Calculated properties

Pb4MgS5 (R-3m), at 2 GPa by DFT-HSE06 → computed lowest direct bandgap 0.959 eV